When GdRu₃Si₂ [P6/mmm] is calculated with r2SCAN, the magnetic moment is 1.0 μB per atom.
We ran HSE06 on BaInPbH [P3m1] and found that its magnetic moment is 0.0 μB per atom.
When zirconium monobromide [P-6m2] is calculated with r2SCAN+rVV10, the magnetic moment is 0.0 μB per atom.
When NiMn₂O₅ [P-1] is calculated with PBE, the magnetic moment is 0.1 μB per atom.
We ran r2SCAN on Mn₂BeP₂ [Ibam] and found that its magnetic moment is 0.0 μB per atom.
We ran r2SCAN on A15 Nb₃Bi and found that its magnetic moment is 0.0 μB per atom.
We ran r2SCAN on W₂Re₄BeB₂ [Pbcn] and found that its magnetic moment is 0.0 μB per atom.
When Li₃Zn₂B₂O₅(BO₃) [Cm] is calculated with r2SCAN, the magnetic moment is 0.0 μB per atom.
When BiB₂O₄Br [P-1] is calculated with r2SCAN, the magnetic moment is 0.0 μB per atom.
We ran r2SCAN+U on hexagonal germania and found that its magnetic moment is 0.0 μB per atom.
When Mg2Ti2NbN5 [Pnma] is calculated with r2SCAN, the magnetic moment is 0.0 μB per atom.
We ran r2SCAN on Ac₂NiH₆ [P2₁/m] and found that its magnetic moment is 0.0 μB per atom.
When Mn₂FeZn [Cmmm] is calculated with r2SCAN, the magnetic moment is 0.0 μB per atom.
We ran r2SCAN on Na₂MgMoO₅ [P4/nmm] and found that its magnetic moment is 0.0 μB per atom.
When La2CdAl3 [R-3m] is calculated with PBEsol, the magnetic moment is 0.0 μB per atom.
We ran r2SCAN on BaRhPdZn₃ [P-6m2] and found that its magnetic moment is 0.0 μB per atom.